- Hg2SiSe4 (I-42m), on the lattice of Hg2SiS4: PBEsol shear modulus (VRH average) 12.67 GPa, E_VRH 35.27 GPa, elastic constant C11 75.77 GPa, elastic constant C12 36.19 GPa, elastic constant C13 51.62 GPa
- V-Pt compound V4Pt (Fmmm), external pressure of 12 GPa: MACE-MPA-0 (machine-learned potential) shear modulus (VRH average) 61.66 GPa, E_VRH 171.3 GPa, Poisson's ratio (Voigt–Reuss–Hill average) 0.389, longitudinal sound velocity vl (polycrystalline) 5.795 km/s, polycrystalline shear wave velocity 2.471 km/s, Debye temperature from elastic constants 352.6 K
- Cr-Ni compound CrNi3 (P6_3/mmc): MEAM (force field) (remark: not the ground state) shear modulus (VRH average) 73.79 GPa, E_VRH 195.6 GPa, elastic constant C11 299.5 GPa, elastic constant C12 150.7 GPa, elastic constant C13 109.5 GPa, elastic constant C33 342.3 GPa
- In2Ga2P3Sb (Cm): SevenNet-0 (machine-learned potential) shear modulus (VRH average) 19.51 GPa, E_VRH 51.68 GPa, Poisson's ratio (Voigt–Reuss–Hill average) 0.324, Vickers hardness predicted by an empirical model 2.946 GPa, longitudinal sound velocity vl (polycrystalline) 3.979 km/s, polycrystalline shear wave velocity 2.029 km/s
- LiSnNO (Pmmn), on the lattice of LiTiNO: PBEsol shear modulus (VRH average) 126.2 GPa, E_VRH 321.8 GPa, Poisson's ratio (Voigt–Reuss–Hill average) 0.276, longitudinal sound velocity vl (polycrystalline) 7.518 km/s, polycrystalline shear wave velocity 4.185 km/s
- Fe-Ni compound Fe3Ni2 (P-3m1): EAM (force field) shear modulus (VRH average) 16.63 GPa, E_VRH 47.53 GPa, elastic constant C11 146.6 GPa, elastic constant C12 111.2 GPa, elastic constant C13 67.47 GPa, elastic constant C33 217.9 GPa; vs observed: Fe0.60Ni0.40 (alloy, Fm-3m): shear modulus = 72 GPa (paramagnetic-state modulus)
- ordered Mg0.2Hg0.8S (P6_3mc): SevenNet-0+D3(BJ) (machine-learned potential) shear modulus (VRH average) 11.01 GPa, E_VRH 30.90 GPa, E_rel (reference: P3m1 ordering, 20% unlike pairs) 0.796 meV/atom, Poisson's ratio (Voigt–Reuss–Hill average) 0.404, longitudinal sound velocity vl (polycrystalline) 3.240 km/s, polycrystalline shear wave velocity 1.303 km/s
- SrCaIr2O6 (C2/m): PBEsol (remark: doubtful) shear modulus (VRH average) 77.31 GPa, E_VRH 201.9 GPa, Poisson's ratio (Voigt–Reuss–Hill average) 0.306, longitudinal sound velocity vl (polycrystalline) 5.630 km/s, polycrystalline shear wave velocity 2.979 km/s, Debye temperature from elastic constants 438.0 K
- Mn-Co-In compound MnCo2In3 (P4/mmm): MACE-MPA-0 (machine-learned potential) shear modulus (VRH average) 40.74 GPa, E_VRH 108.1 GPa, elastic constant C11 126.8 GPa, elastic constant C12 87.53 GPa, elastic constant C13 94.94 GPa, elastic constant C33 131.4 GPa
- Ca-Zn-Cu-In compound Ca4ZnCu5In2 (Amm2): PET-OMAD-S (machine-learned potential) shear modulus (VRH average) 26.56 GPa, E_VRH 69.52 GPa, Poisson's ratio (Voigt–Reuss–Hill average) 0.309, longitudinal sound velocity vl (polycrystalline) 4.131 km/s, polycrystalline shear wave velocity 2.173 km/s, Debye temperature from elastic constants 271.0 K
- Cd3Hg2SSe4 (R3m): Stillinger-Weber (force field) shear modulus (VRH average) 26.97 GPa, E_VRH 69.42 GPa, elastic constant C11 93.44 GPa, elastic constant C12 35.87 GPa, elastic constant C13 33.25 GPa, elastic constant C33 96.72 GPa
- Au3GaSbBi (P2_1/m): MACE-MPA-0 (machine-learned potential) shear modulus (VRH average) 12.90 GPa, E_VRH 35.98 GPa, Poisson's ratio (Voigt–Reuss–Hill average) 0.394, longitudinal sound velocity vl (polycrystalline) 2.482 km/s, polycrystalline shear wave velocity 1.036 km/s, Debye temperature from elastic constants 123.0 K
- Li4SnSiS6 (Cm): PET-OMat-S (machine-learned potential) shear modulus (VRH average) 15.69 GPa, E_VRH 40.80 GPa, Poisson's ratio (Voigt–Reuss–Hill average) 0.300, longitudinal sound velocity vl (polycrystalline) 4.777 km/s, polycrystalline shear wave velocity 2.551 km/s, Debye temperature from elastic constants 307.2 K
- powellite (CaMoO4): PBEsol shear modulus (VRH average) 36.93 GPa, E_VRH 96.44 GPa, elastic constant C11 146.0 GPa, elastic constant C12 65.69 GPa, elastic constant C13 49.54 GPa; vs observed: shear modulus = 40 GPa (tetragonal, single crystal, 298 K, Hill average of single-crystal constants, adiabatic, ultrasonic pulse), Young's modulus = 103 GPa, C11 = 144 GPa (powellite, single crystal, 298 K), C12 = 65 GPa (powellite, single crystal, 298 K), C13 = 44.8 GPa (single crystal, 293 K)
- Zr2Sn2S7Se (Cm): MACE-MPA-0 (machine-learned potential) shear modulus (VRH average) 20.78 GPa, E_VRH 52.39 GPa, Poisson's ratio (Voigt–Reuss–Hill average) 0.261, longitudinal sound velocity vl (polycrystalline) 3.975 km/s, polycrystalline shear wave velocity 2.262 km/s, Debye temperature from elastic constants 257.3 K
- Ge2C (C2221): GFN1-xTB (tight binding) shear modulus (VRH average) 73.32 GPa, E_VRH 178.9 GPa, Poisson's ratio (Voigt–Reuss–Hill average) 0.220, longitudinal sound velocity vl (polycrystalline) 5.931 km/s, polycrystalline shear wave velocity 3.552 km/s, Debye temperature from elastic constants 474.7 K
- barium calcium copper oxide BaCaCu4O6 (P2_1/m), in the unit cell of CaPbCu4O6: r2SCAN (remark: doubtful: the k-mesh, or the interpolation on it, may be too coarse) shear modulus (VRH average) 14.52 GPa, E_VRH 40.60 GPa
- copper hafnium titanium arsenide Cu6Hf2TiAs6 (P-31m): PET-MAD-S 1.6 (machine-learned potential) shear modulus (VRH average) 53.05 GPa, E_VRH 137.4 GPa, elastic constant C11 196.7 GPa, elastic constant C12 77.47 GPa, elastic constant C13 64.96 GPa, elastic constant C33 199.8 GPa
- Gd3Al5O12 (Ia-3d): PBEsol shear modulus (VRH average) 101.5 GPa, E_VRH 256.0 GPa, elastic constant C11 315.4 GPa, elastic constant C12 109.7 GPa, elastic constant C44 100.7 GPa, highest spin moment of any atom 6.872 μB
- zirconium tungsten vanadium silicide ZrW2VSi4 (C2/m): PET-OMat-S (machine-learned potential) shear modulus (VRH average) 43.93 GPa, E_VRH 121.2 GPa, Poisson's ratio (Voigt–Reuss–Hill average) 0.380, longitudinal sound velocity vl (polycrystalline) 5.204 km/s, polycrystalline shear wave velocity 2.293 km/s, Debye temperature from elastic constants 309.4 K
- Ti-Rh-Cu compound Ti4RhCu (Cmmm): PET-MAD-S 1.6 (machine-learned potential) shear modulus (VRH average) 61.24 GPa, E_VRH 159.4 GPa, Poisson's ratio (Voigt–Reuss–Hill average) 0.301, longitudinal sound velocity vl (polycrystalline) 5.761 km/s, polycrystalline shear wave velocity 3.074 km/s, Debye temperature from elastic constants 412.0 K
- lithium calcium silver antimonide Li2CaAg2Sb2 (R-3m): PET-OMAD-S (machine-learned potential) shear modulus (VRH average) 24.25 GPa, E_VRH 62.01 GPa, elastic constant C11 107.3 GPa, elastic constant C12 37.56 GPa, elastic constant C13 17.02 GPa, elastic constant C33 75.13 GPa
- lanthanum lutetium aluminum oxide LaLuAl2O6 (P4/mmm): SevenNet-0 (machine-learned potential) shear modulus (VRH average) 108.8 GPa, E_VRH 275.8 GPa, elastic constant C11 333.2 GPa, elastic constant C12 135.7 GPa, elastic constant C13 124.3 GPa, elastic constant C33 347.5 GPa
- strontium copper molybdenum oxide Sr3CuMoO6 (C2/c): PET-OMat-S (machine-learned potential) shear modulus (VRH average) 39.98 GPa, E_VRH 100.9 GPa, Poisson's ratio (Voigt–Reuss–Hill average) 0.261, longitudinal sound velocity vl (polycrystalline) 4.878 km/s, polycrystalline shear wave velocity 2.772 km/s, Debye temperature from elastic constants 371.7 K